Simulation summary

Ti2TaC (space group Fddd), no spin / r2SCAN meta-GGA / D_calc: 8.21 g/cm³ / cohesion energy: 6.65 eV per atom / D(E_F): 0.791 per eV per atom
CoSi2Y4 (space group P-3) / r2SCAN meta-GGA / formation energy from the elements: -0.6 eV per atom
Co3Ta (space group P63/mmc) / r2SCAN meta-GGA / compression modulus: 213 GPa
K3MnO3 (space group P21/c) / HSE06 hybrid DFT / theoretical electronic band gap: 3.1 eV